Calculated properties

With HSE06, we obtain for La on Zr's site next to Sr on Hf's site in HfZrO4 in Pc (polar orthorhombic phase, Hf and Zr in alternate (001) planes, charge 0, spin 1/2, about C1 symmetry, nucleus: La with 8 O at 2.20 to 2.91 Å, part of the defect, 4.7 Å from the atom with the most spin) (remark: the defect's images may have set the spin's place; the isotropic part lacks core polarization) a lanthanum-139 principal hyperfine constant closest to zero of 7.30 MHz, a ¹³⁹La A-tensor principal component (intermediate in magnitude) of 7.78 MHz and a largest-magnitude principal value of the ¹³⁹La hyperfine tensor of 44.4 MHz.
Calculations on Y on La's site next to interstitial O in hexagonal La2O3 in P-3m1 (charge -1, spin 1/2, about Cs symmetry, nucleus: La with 7 O at 2.28 to 2.77 Å, 4.65 Å from the atom with the most spin) with HSE06 (remark: this charge is never the stable one; the isotropic part lacks core polarization) yield a lanthanum-139 principal hyperfine constant closest to zero of 10.3 MHz, a ¹³⁹La A-tensor principal component (intermediate in magnitude) of 10.3 MHz and a largest-magnitude principal value of the ¹³⁹La hyperfine tensor of 14.5 MHz.